First-principles data

Q: What does r2SCAN meta-GGA give for Pt_{i} in AlTa2C (space group P63/mmc)?
A: The μ(Pt) is 0 μ_B, the Ω_rel is 14.8 Å³, the minimum Pt-Al distance is 2.28 Å and the minimum Pt-Ta distance is 2.85 Å.

Q: What does ωB97M-V//ωB97X-D3(BJ) give for the gas-phase dissociation Te(NEt2)(OH)⁺ → Te(NEt2) + OH⁺ (remark: not checked against measurements; the ion is at best metastable)?
A: The energy of dissociation at 0 K is 8.32 eV.

Q: What does transition-state theory on RPBE with PBEsol's prefactor give for a single Ru adatom on one layer of pseudomorphic Ru on Pt(111) (remark: not checked against measurements; the added element's arrangement is assumed)?
A: The surface-diffusion hop rate per path, lowest-barrier direction, 25 °C is 3700 s⁻¹, the surface-diffusion hop rate per path, lowest-barrier direction, 100 °C is 230000 s⁻¹, the surface-diffusion hop rate per path, lowest-barrier direction, 250 °C is 2.6e+07 s⁻¹ and the surface-diffusion hop rate per path, lowest-barrier direction, 400 °C is 3.6e+08 s⁻¹.

Q: What does r2SCAN meta-GGA give for B_{i} in Al3Nb (space group I4/mmm) (energetically preferred site, B with 4 Al and 2 Nb neighbors)?
A: The smallest ħω of the three localized B modes in a rigid host lattice is 69 meV, the B vibrational energy ħω (middle of three modes, frozen host lattice) is 96 meV and the energy of the highest of the three local vibrational modes of B in a frozen host lattice is 97 meV.